Computed values

1. clean W(110), reaction HfCp(NMe2)3 → C11H22HfN3* + H* (by C-H scission; HfCp(NMe2)3 = (cyclopentadienyl)tris(dimethylamido)hafnium) at a full inhibitor layer of trimethylamine (bound by NMe3 → C3H8N* + ½ H2; 3.4 per nm²), 1.48 nm² slab cell, gas phase at 10 Pa: transition-state theory on rev-vdW-DF2//r²SCAN+rVV10 (remark: not checked against measurements; a product has no bond to the surface, and might desorb; the inhibitors move aside, over an unknown barrier; with estimated vibrations) log10(k_−1/s⁻¹) for the reverse step at 250 °C 9.8